ZrMoO5 (space group C2/c, No. 15) | GW (G₀W₀@r2SCAN) | calculated band gap: 4.51 eV